r2SCAN predicts that an O atom (bonded to 1 Ga and 3 Zn; 3.73 Å from the defect) at interstitial H (charge +1; as a hydroxyl; nearest metals Zn at 2.3 Å, Zn at 2.4 Å, Zn at 2.5 Å, In at 2.5 Å and In at 2.7 Å) in InGaZnO$_{4}$ in the amorphous state (remark: such values missed their lab check; a learned potential made the glass) has an electric quadrupole coupling constant C_Q of the O-17 nucleus of -1.99 MHz and an asymmetry η$_{Q}$ of the quadrupole coupling tensor of 0.69.